First-principles data

[rev-vdW-DF2] NiCp(NO) adsorbed on Si-terminated NiSi2(111) precovered with 15.6 Ni per nm², 1.15 nm² cell: net Bader charge on the adsorbate = -0.40 e, work function change on adsorption = -0.46 eV, highest harmonic wavenumber of the adsorbate = 3111 cm-1
[PBEsol on r2SCAN geometries] substitutional vanadium on an tantalum site in a-TaB2, mean over sites (remark: not checked against measurements; a learned potential made the glass): substitution energy (against bulk V and bulk Ta) = 0.06 eV
[RPBE//rev-vdW-DF2] Si2H6* → SiH3SiH2* + H* on a NiSi(111) slab (Ni/Si-terminated) with a preadsorbed EtCp coverage of 1.9 nm⁻², 1.54 nm² cell (remark: not checked against measurements): reaction energy (each species adsorbed separately) = -1.22 eV
[rev-vdW-DF2] clean (110) surface of molybdenum, band of the rock of CH3 bonded to O (2 modes per cell) at the reacting site before the step OMe* → H2C=O* + H* (earlier: OMe is adsorbed alone), 1.1 nm² cell (remark: not checked against measurements): infrared intensity (per cell, field normal to the surface) = 0.1 km/mol
[r2SCAN on HSE06 geometries] rutile SnO2 in P42/mnm, Co on Sn's site, charge -1, spin 2, about D2h symmetry, nucleus: Sn with 6 O at 2.03 to 2.09 Å, 3.68 Å from the atom with the most spin, mean of 4 alike: net spin on the atom (in its Voronoi cell) = 0.002 electrons
[HSE] silicon-I, Ga on a lattice site neighboring an interstitial Co atom (Ga(Si)–Co(i)), charge 0, spin 1, about C3v symmetry, nucleus: Si with 4 Si at 2.35 to 2.36 Å, 4.55 Å from the atom with the most spin, mean of 3 alike (remark: the isotropic part lacks core polarization): isotropic ²⁹Si hyperfine coupling a = -3.96 MHz, axial ²⁹Si hyperfine coupling b (A∥ = a + 2b) = -0.48 MHz
[HSE] α-quartz silica, Ga-for-Si substitution neighboring a Ge-for-Si substitution (GaSi–GeSi), charge 0, spin 1/2, about C1 symmetry, nucleus: Si with 4 O at 1.59 to 1.62 Å, 3.52 Å from the atom with the most spin (remark: HSE06, which gave the structure, may spread the hole too far; the isotropic part lacks core polarization): isotropic ²⁹Si hyperfine coupling a = 0.83 MHz, axial ²⁹Si hyperfine coupling b (A∥ = a + 2b) = -0.31 MHz
[r2SCAN with a full core hole] InGaZnO4 (amorphous, low density, 4.75 g/cm³), O atom (neighbours Zn at 1.89 Å (which has 3 O), Zn at 1.96 Å (4 O), Zn at 2.00 Å (4 O), Zn at 2.04 Å (4 O); 2.74 Å from the defect) at an O vacancy (charge +2; the missing O was bonded to 1 In and 3 Zn; nearest metals Zn at 2.0 Å, Zn at 2.5 Å, In at 2.5 Å, Zn at 2.9 Å and Zn at 3.2 Å), 1 eV broadening, energy scale calibrated to ZnO's measured peak (remark: not checked against measurements; a learned potential made the glass): peak cross-section of the O K-edge absorption (1st of 3 peaks) = 0.97 Mb, peak cross-section of the O K-edge absorption (2nd of 3 peaks) = 0.96 Mb, peak cross-section of the O K-edge absorption (3rd of 3 peaks) = 0.40 Mb
[PBE0-D4//rev-vdW-DF2] solid C2H9B3Cl2N4 (SMILES CN(C)B1NB(Cl)NB(Cl)N1), molecular crystal, space group P-1, 4 formula units per primitive cell (remark: the same calculation in rev-vdW-DF2 missed its lab check on differences between like compounds): static sublimation energy (no vibrations) = 90.1 kJ/mol, sublimation enthalpy at 298 K = 84.7 kJ/mol, D4 dispersion part of the static sublimation energy = 86.9 kJ/mol
[HSE06 on r2SCAN geometries] InGaZnO4 (R3m) with Ta on 11.1% of the Zn sites (1.4×10²¹ cm⁻³), crystal with Ga and Zn in separate layers, periodic array of neutral dopants, at the undoped r2SCAN lattice, site symmetry m, no spin-orbit coupling (remark: this method missed its lab check; another form is close in energy, and other methods may prefer it): computed change in the band gap on doping (between the host-like band edges) = -0.131 eV
[r2SCAN+rVV10] Si0.5Ge0.5(100)-(2×1), with one Cl on each dimer atom, etch step H(g) → H (on its neighbour Si), with the surface's Ge-Si parted (the first reaction of H• near the Ge-Si dimer bond of (*Si)2(*SiCl)GeCl), near the site: one Si atom starts bonded to Cl at 2.04, Ge at 2.38, Ge at 2.39, Ge at 2.46 Å, 1.22 nm² cell (remark: this method missed its lab check on barriers; another bond may react more easily; no saddle was found; one random arrangement of the alloy; semilocal DFT tends to lower or remove radicals' barriers): activation barrier (from the start of the path) = 0.00 eV
[B3LYP-D4/C-PCM] third transition state in the aqueous cleavage of the Si-N bond of Si(OSiH3)2(NH2)-NHSiH3 (a cluster model of silicon oxynitride) by H3PO4 with H3O⁺, 3 further explicit waters, etchant at 1 mol/L, its parts already together, associative path; at this point: Si-N breaks: Si-N distance (bond to the leaving group) = 2.660 Å, magnitude of the imaginary frequency = 94 cm-1
[LAK ΔSCF on r2SCAN geometries] a-In–Ga–Zn–O with cation ratio In:Ga:Zn = 2:3:1, In atom (neighbours O at 2.15, 2.20, 2.21, 2.21 and 2.45 Å; H at 1.83 Å; nearest metal In at 3.00 Å; 1.83 Å from the defect) at an O vacancy holding two H (charge 0; as two H on metals; the missing O was bonded to 1 In and 2 Ga; nearest metals Ga at 1.8 Å, In at 2.2 Å, Ga at 2.4 Å, Ga at 3.4 Å and Ga at 3.8 Å) (remark: not checked against measurements; a learned potential made the glass): core-level In 3d binding-energy shift (relative to its element's mean in the defect-free film) = 0.15 eV
[rev-vdW-DF2//r2SCAN+rVV10] Ge(110), with one H on each top Ge atom, etch step (*Ge)(*GeH)2GeF + HCl(g) → (*GeH)2GeClF + *GeH (HCl breaking the Ge-Ge back bond), 1.36 nm² cell (remark: not checked against measurements): adsorption energy before reaction (negative if bound) = -0.31 eV, reaction energy (from the separated reactants to the product) = -0.22 eV
[HSE] 4H-SiC in P63mc, F on C's site next to Sc on Si's site, 4H polytype, charge +1, spin 1/2, on the hexagonal site of C and the quasi-cubic site of Si, about Cs symmetry, nucleus: C with 4 Si at 1.87 to 1.89 Å, 4.57 Å from the atom with the most spin: principal ¹³C hyperfine value (smallest in size) = 12.7 MHz, principal ¹³C hyperfine value (middle in size) = 12.8 MHz, principal ¹³C hyperfine value (largest in size) = 18.4 MHz, core-polarization part of the isotropic ¹³C hyperfine coupling = -1.71 MHz
[HISS] cubic yttrium oxide, O interstitial (O(i)), net spin 0 μB at charge +2 and 1 μB at charge +1 (remark: such values missed their lab check): relaxation energy (charge +1, from the geometry of charge +2) = 4.98 eV